First-principles data

* Zr2Mo2CN3 (Cmmm, orthorhombic): HSE06 (remark: doubtful: it includes the strain energy of another functional's geometry) ΔH_f -0.78 eV atom⁻¹
* SnAs4Se7 (P-3m1), on the lattice of SnSb4Se7: rVV10 (remark: without LO-TO splitting) highest optical phonon frequency at Γ 190 cm^-1
* Sb3Al2N5 (I-4m2, tetragonal): PET-OMat-S (machine-learned potential) (remark: without LO-TO splitting) highest optical phonon frequency at Γ 668 cm^-1
* MoNi5 (Cmmm), at 8 GPa: PBEsol lowest zone-centre optic mode frequency (negative when imaginary) 181.7 cm^-1
* CaSnAs2 (I-42d, tetragonal): AK13 orientationally averaged electronic relative permittivity ε_r,∞ 7.724, static refractive index n(0) averaged over directions 2.779
* SnPbGe4S2Te4 (Cm, monoclinic), -1.5% (001) biaxial strain: r2SCAN lowest zone-centre optic mode frequency (negative when imaginary) 40.83 cm^-1
* Ag2CdI4 (I-42m), +2.4% biaxial strain in the (100) plane, other dimensions held: PBEsol (remark: without LO-TO splitting) highest optical phonon frequency at Γ 139 cm^-1
* SrZnPdGe2 (I-4m2, tetragonal): PBEsol lowest zone-centre optic mode frequency (negative when imaginary) 45.78 cm^-1, phonon-induced electrical resistivity parallel to the basal plane at room temperature 22.86 μΩ·cm, 300 K lattice-scattering resistivity along c 15.23 μΩ·cm, electron-phonon interaction constant lambda 0.434, electronic mean free path ℓ at room temperature 7.658 nm
* SrCu2O2 (I41/amd): r2SCAN atomic volume 14.6 Å³ per atom
* Nb4Se7S (P3m1, trigonal): r²SCAN+rVV10 atomic volume 21.8 Å³ per atom
* KHg2AlS4 (I222), at 1.5 GPa: r2SCAN calculated direct band gap 2.104 eV
* Rb2VCl3F (Immm, orthorhombic), +0.8% [001] uniaxial strain: r2SCAN (remark: not the ground state) atomic volume 25.4 Å³ per atom
* V4Mo (R-3m, rhombohedral): PET-OMAD-S (machine-learned potential) G_VRH 27.11 GPa, VRH Young's modulus 77.45 GPa, C11 214.3 GPa, C12 159.2 GPa, C13 167.5 GPa, C33 208.1 GPa
* Li4Zn4AsP3 (Cm, monoclinic): PBEsol electron effective mass m* 0.20 m_0
* MgY3N (Pmmm, orthorhombic): PBEsol density of electronic states g(E) within roughly 0.2 eV on either side of the Fermi level 0.785 states/eV per atom, G_VRH 38.74 GPa, VRH Young's modulus 96.18 GPa, intraband plasma frequency ω_p (isotropic average) 3.098 eV, (ρλ)_avg over directions 18.58 10⁻¹⁶ Ω m², Poisson's ratio (Voigt–Reuss–Hill average) 0.241
* CsSnGaCl6 (P312, trigonal): MACE-MPA-0+D3(BJ) (machine-learned potential) lowest zone-centre optic mode frequency (negative when imaginary) -42.42 cm^-1
* Ga5Al3Sb7As (Pm, monoclinic): TPSS calculated energy band gap 0.48 eV
* Ca4S3Se (P4/mmm, tetragonal): PBEsol (remark: without LO-TO splitting) highest optical phonon frequency at Γ 279 cm^-1
* Bi4As2S3 (P-3m1, trigonal): PET-MAD-S 1.6+D3(BJ) (machine-learned potential) lowest zone-centre optic mode frequency (negative when imaginary) 20.02 cm^-1
* InTlBi2 (I-42d, tetragonal): GAM atomic volume 45.7 Å³ per atom
* Hg2SiGeSe2 (Pc, monoclinic): PBEsol (remark: doubtful: the cell and its end members may not have kept one structure) ΔH_mix relative to HgGeSe (Pmn21) and HgSiSe (Pmn21) -0.338 meV per atom
* AlZr2Ti (P4/mmm, tetragonal): EAM (force field) lowest zone-centre optic mode frequency (negative when imaginary) 90.86 cm^-1
* antiperovskite Sr3SnO (Pm-3m), +1.6% uniaxial strain along [001]: SCAN energy relative to the unstrained structure 1.881 meV per atom, uniaxial stress (tension positive) 1.373 GPa
* Li2InGaTe4 (I-4, tetragonal), at a pressure of 8 GPa: PBEsol calculated direct band gap 1.980 eV